crystal  system  method  remark  lost infrared intensity, normalised to one cell and quoted for a single line of matching height [km/mol]
amorphous InGaZnO4 with 6.9 OH per nm²  loss peak (mostly the O-H stretch of hydrogen-bonded OH bonded to Ga and In) in the infrared difference spectrum (after less before, reacting groups only, field normal to the surface, 20 cm-1 line width) of the step O-H* + O-SiMe2(NMe2)* → (O)2SiMe2* + HNMe2 (earlier: SiMe2(NMe2)2 binds at O-H and loses NMe2 as HNMe2), 1.2 nm² cell  r²SCAN+rVV10  not checked against measurements; one small patch, and a learned potential made the glass; the product may have lower forms  740